Within DFT-r2SCAN, YCu<sub>4</sub>Zn (P-6m2) is found to have a density of 7.57 g/cm³, an energy above the lowest-energy combination of other phases of 25 meV/atom, an atomization energy per atom of 3.75 eV/atom and a total density of states (TDOS) at E<sub>F</sub> of 0.56 per eV per atom.